At the LAK ΔSCF on r2SCAN geometries level, an O atom (neighbours Zn at 1.95 Å (which has 4 O), Zn at 1.95 Å (4 O), Zn at 2.02 Å (4 O), Zn at 2.04 Å (4 O); 3.45 Å from the defect) at an O vacancy (charge 0; the missing O was bonded to 1 In, 1 Ga and 1 Zn; nearest metals Zn at 1.4 Å, Ga at 1.7 Å, In at 1.9 Å, Zn at 2.8 Å and Zn at 3.4 Å) in amorphous InGaZnO4 of low density (5.53 g/cm³) (remark: not checked against measurements; a learned potential made the glass) shows an E_B(O 1s) − ⟨E_B(O 1s, defect-free film)⟩ of -0.02 eV.